First-principles data

When Os(0001) bonded to andalusite-structured Al2SiO5(101) is calculated with r2SCAN+rVV10, the interface spacing is 1.99 Å.

We ran r2SCAN+rVV10 on CoAl(110) bonded to SiC(110) (zinc blende type) and found that its interface spacing is 1.84 Å.

When Pt(111) on Ti-ended Ti2SC(0001) (211 MAX structure) is calculated with r2SCAN+rVV10, the interface spacing is 2.19 Å.

When Ta(110) bonded to ThH2-structured Pt2Si(101) is calculated with r2SCAN+rVV10, the interface spacing is 2.14 Å.